Simulation summary

compound	case	method	remark	result
In-Ga-Zn oxide (amorphous, 1:3:2 metal atomic ratio)	Ga atom (neighbours O at 1.82, 1.83 and 1.85 Å; nearest metal Ga at 2.91 Å; 1.92 Å from the defect) with the most spin in its sphere at an O vacancy (charge +1; the missing O was bonded to 2 Ga and 1 Zn; nearest metals Ga at 1.6 Å, Ga at 1.9 Å, Zn at 2.1 Å, Zn at 3.8 Å and Ga at 3.8 Å)	r²SCAN	not checked against measurements; a learned potential made the glass; this method's Ga and In couplings were 30 to 70% too small in two measured radicals; the isotropic part lacks core polarization; this form is never the stable one in HSE06	A_iso(⁶⁹Ga) 1118 MHz; principal ⁶⁹Ga hyperfine coupling constant of smallest magnitude 1057 MHz; intermediate-magnitude ⁶⁹Ga A-tensor principal component 1062 MHz; gallium-69 principal hyperfine parameter A of largest magnitude 1234 MHz
perovskite CaZrO3	(110) film at 0% biaxial strain, space group P-1, pseudocubic axes a ≤ b, single domain at 0 K and fixed strain	PBEsol	not checked against measurements	Tr(ε_static)/3 43.6; static k value in the film thickness direction 51.8; static εr (E ∥ a) 67.0; b-axis static dielectric constant 32.2; static permittivity parallel to the c axis 31.7
OH-terminated amorphous SiO2 (4.1 OH nm⁻²)	etch step (*O)SiF3 + H2O(g) + H2O(g) → *OH + H2O(g) + SiF3(OH)(g) (H2O breaking the last Si-O back bond, with a second H2O as the proton's relay; once the site has reacted with 2 HF), at the silicon atom originally bound to fluorine at 1.56, 1.57 and 1.57 Å and to oxygen at 1.60 Å, with the 1.60 Å bond being cleaved, 1.45 nm² slab model	rev-vdW-DF2//r²SCAN+rVV10	not checked against measurements; one patch of a glass that a learned potential made; one site of one small amorphous model; the surface is metastable, as it has a lower form	combined adsorption energy E_ads of both molecules in the pre-reaction complex (negative if favourable) -1.16 eV; reaction energy ΔEr (free reactants → free products) 0.09 eV; reaction energy from separated reactants to adsorbed products -0.78 eV; energy required to desorb both gaseous products 0.87 eV
bixbyite Y2O3(111) with 3.1 bridging OH nm⁻², after Cl substitution of 3.1 OH nm⁻²	removal of one surface atom as YCl3(g), 1.94 nm² slab cell	RPBE//r²SCAN+rVV10	not checked against measurements; an upper bound	energy of removal at the most favourable site found, using surface ligands where any are needed 5.85 eV